DFT results

Formula, Symmetry, System, Method, Remark, Result
Ga₅N₄Sb, "Imm2, #44", fixed Ga₅N₄As cell, r2SCAN+SOC, -, density of electronic states g(E) within roughly 0.2 eV on either side of the Fermi level 0.100 states/eV per atom
K₃Ag₃As₂, "R3̄m, #166", -, r2SCAN+D3(BJ), without LO-TO splitting, ω_max(Γ) 244 1/cm
BSi₂As, "I4̄2d, #122", -1.5% (001) biaxial strain, PBE0, -, calculated band gap 1.19 eV
B₃P₂Sb, "Imm2, #44", -, PBEsol, -, unit cell dimension a 3.348 Å; length of lattice vector b 10.06 Å; length of lattice vector c 4.762 Å; density 4.478 g cm⁻³; avg. NN distance r_NN 1.994 Å; shortest center-to-vertex distance in the B coordination polyhedron 1.948 Å
MgAg₂SnSe₄, "P4̄2m, #111", fixed MgAg₂SnS₄ cell, HSE06, -, calculated band gap 1.03 eV
LaCuBi2, P4/nmm, -, WC, -, calculated band gap 0.00 eV
LaYAgZn, "P4mm, #99", -, r²SCAN, -, "density of electronic states g(E) within roughly 0.2 eV on either side of the Fermi level 0.858 states/eV per atom; average electron speed at the Fermi level 3.044 10⁵ m/s; direction-averaged ω_p 3.524 eV; basal-plane Drude plasma energy ħω_p 3.676 eV; Drude plasma frequency for light polarized along c 3.197 eV; product of resistivity and electron mean free path, averaged over directions 15.83 10⁻¹⁶ Ω m²"
CaLaAg₂, "Fm3̄m, #225", -, r²SCAN, -, density of electronic states g(E) within roughly 0.2 eV on either side of the Fermi level 0.741 states/eV per atom; average electron speed at the Fermi level 4.563 10⁵ m/s
HgZn4Te5, R3m, "+3% uniaxial strain along [1-100], other dimensions held", HSE06, -, avg. NN distance r_NN 2.692 Å; shortest center-to-vertex distance in the Te coordination polyhedron 2.670 Å; longest Te bond length in the first coordination shell 2.829 Å
Sc₂InN₃, "Immm, #71", at p = 10 GPa, BEEF-vdW, without LO-TO splitting, ω_max(Γ) 571 1/cm
ScTaN₂O, "Pmc2₁, #26", fixed YTaN₂O cell, MN12-SX, -, calculated band gap 2.36 eV
KInC₂O₆, "R3̄, #148", -, HSE06, -, calculated band gap 5.41 eV